Formula	Symmetry	Method	States at Fermi level with spin-orbit coupling [per eV per atom]
monoclinic Ca2AuGa2	C2/m	r²SCAN	0.57